Calculated properties

compound; case; method; remark; shortest Co–Si bond length [Å]; longest Co–Si bond length [Å]; Co–O(ads) bond length [Å]
bare CoSi2(111) slab whose topmost trilayer is Si–Co–Si; "surface Co atom (bonded to 7 Si, and to O of the adsorbate; 0.5 Å below the adsorbate-free surface's top heavy atom; one of 2 alike) beside intact adsorbed O3, at a coverage of 0.91/nm²"; r²SCAN+rVV10; at best metastable, as a reacted form is lower; 2.30; 2.39; 2.01